Calculated properties

Task: estimate the revPBE+D3 result for a neutral copper interstitial defect (Cuᵢ) in In₂Ga₃As₅ [Cm, No. 8] (30 atoms per supercell, pure elements as reference) (remark: doubtful: it includes the strain energy of another functional's geometry).
Answer: energy of formation 1.87 eV

Q: What does DFT (PBEsol) give for HfTaNbC₃(010) [Imm2, No. 44] (11.2 Å thick)?
A: The density of states within about 0.2 eV of the Fermi energy is 0.407 states/eV per atom.

Task: estimate the PBE+D3(BJ) result for a zinc substitutional on gallium (Zn_Ga) (site 2 of 4) in Ga₄TeSe₃ [P3m1, No. 156] (sublattice concentration 1/16).
Answer: cell length a 3.855 Å, unit-cell edge length c 15.91 Å, mean distance between the dopant and its 4 nearest neighbours 2.553 Å and relative change in volume per atom -1.228 %

Task: estimate the DFT (PBE) result for BaSrTiO₄(100) [I4mm, No. 107] (3.9 Å thick) (remark: doubtful: it includes the strain energy of another functional's geometry).
Answer: surface energy 0.64 J/m^2

Task: estimate the DFT (PBEsol) result for Ta₄BC [P4/mcc, No. 124].
Answer: density of states within about 0.4 eV of the Fermi energy 0.438 states/eV per atom

Task: estimate the r2SCAN+rVV10 result for a neutral manganese-site vacancy (V_Mn) in Ba₂MnO₃ [C2/c, No. 15] (24 atoms per supercell, pure elements as reference) (remark: not the ground state; doubtful: it includes the strain energy of another functional's geometry).
Answer: energy of formation 2.00 eV

Q: What does DFT-LDA give for CuAl2-type CrSb₂(101) (10.8 Å thick)?
A: The density of states within about 0.2 eV of the Fermi energy is 0.873 states/eV per atom, the spin polarisation of the electronic states near the Fermi level is 29.08 % and the maximum local spin moment is 2.724 Bohr magnetons.

Q: What does HSE06@PBE give for Y₂Si₃N₄O₃ melilite(100) (7.6 Å thick)?
A: The calculated VBM–CBM gap is 2.65 eV.

Task: estimate the revPBE result for the (0001) surface of Ni3S2 [R32] (9.3 Å film).
Answer: electron work function 5.09 eV

Task: estimate the PBE+D4 result for BiSeCl(001) [Pnma, No. 62] (15.0 Å thick).
Answer: electron affinity 4.22 eV

Task: estimate the r2SCAN meta-GGA result for the (10-10) surface of PdCo2Si6 [P-3m1] (9.8 Å film).
Answer: surface energy 1.79 J/m^2

Task: estimate the DFT (PBEsol) result for a neutral oxygen-site vacancy (V_O) (site 2 of 3) in theta-Al₂O₃ (supercell size: 30 atoms).
Answer: average outward displacement of the defect's nearest neighbors -0.030 Å and largest displacement of a host atom 0.201 Å

Q: What does DFT (PBE) give for Y₂O₃(0001) [R3̄c, No. 167] (5.1 Å thick)?
A: The ionization potential is 3.36 eV.

Q: What does GFN1-xTB (tight binding) give for GaAl4P5 [I-4]?
A: The Voigt–Reuss–Hill shear modulus is 36.21 GPa, the E_Hill is 91.40 GPa, the elastic tensor component C11 is 105.5 GPa, the elastic tensor component C12 is 39.91 GPa, the elastic tensor component C13 is 47.09 GPa and the elastic tensor component C33 is 97.23 GPa.

Q: What does r2SCAN+D3(BJ)-ATM give for HfPtSi(001) [Pnma, No. 62] (15.0 Å thick) (remark: doubtful: it includes the strain energy of another functional's geometry)?
A: The surface energy is 2.74 J/m^2.

Task: estimate the WC result for AuCu₃Sn₄(010) [C2/m, No. 12] (6.3 Å thick).
Answer: density of states within about 0.2 eV of the Fermi energy 0.486 states/eV per atom